Computed values

Y₄SiAs₂Se (I4̄m2, No. 119), Sb dopant on an As site (Sb_{As}) (site 2 of 2), 1-in-8 replacement / mBEEF (remark: doubtful: it includes the strain energy of another functional's geometry) / ΔE_sub 1.22 eV
lanthanum iridium indium arsenide La₂Ir₄InAs₃ (P4̄m2, No. 115), Si dopant on an As site (Si_{As}) (8-fold site), 1-in-12 replacement / r²SCAN / ΔE_sub -0.18 eV
RuIr3Si2 (Pmc21), Au substituting for Ir (next to 6 Ir, 2 Ru and 5 Si), 1 in 12 / TM (remark: doubtful: it includes the strain energy of another functional's geometry) / ΔE_sub 1.32 eV
LaLuCu₂O₂Se₂ (P4mm, No. 99), P dopant on a Se site (P_{Se}) (site 2 of 2), 1-in-8 replacement / r²SCAN / ΔE_sub 0.95 eV
CaAg6Ga4 (P-6m2), Pb substituting for Ag (10-fold site), 1 in 18 / HSE06 (remark: doubtful: it includes the strain energy of another functional's geometry) / ΔE_sub 0.45 eV
Zr2IrP (P-1), Nb substituting for Zr (next to 3 Ir and 4 P), 1 in 16 / PET-OMat-S (machine-learned potential) / ΔE_sub 1.07 eV
cadmium zinc telluride Cd₅ZnTe₆ (I222, No. 23), Se dopant on a Te site (Se_{Te}) (next to 3 Cd and 1 Zn), 1-in-12 replacement / vdW-DF3-opt1 (remark: doubtful: it includes the strain energy of another functional's geometry) / ΔE_sub -0.30 eV
Ga₆Al₂NP₇ (R3m, No. 160), Te dopant on a P site (Te_{P}) (site 3 of 7), 1-in-21 replacement / r2SCAN+D4 / ΔE_sub 1.39 eV